Compound	Case	Theory	Remark	Core-level Hf 4f7/2 binding energy (from the vacuum level of the adsorbate-free surface, calibrated to one measured line) [eV]
amorphous HfO$_{2}$ surface at a coverage of 6.7 F atoms per nm²	surface Hf atom (bonded to 3 O, 3 F and H, and to C and Zn of the adsorbate; 2.6 Å below the adsorbate-free surface's top heavy atom) beside intact adsorbed ZnEt2, 0.84 nm⁻² coverage	HSE06 ΔSCF on r2SCAN+rVV10 geometries	its lab check passed, but had no case like this; one small patch, and a learned potential made the glass; the surface is metastable, as it has a lower form; its calibration, in a metal, may not carry over; a bond of the surface opens; less sure for a transition metal in a compound	22.49